Pb2SnTeO4Br2 in Amm2 was studied in PBEsol, where its volume equals 19.6 Å3/atom.
Within BLYP, La2PbSe3 in P-3m1 is found to have a volume of 31.6 Å3/atom.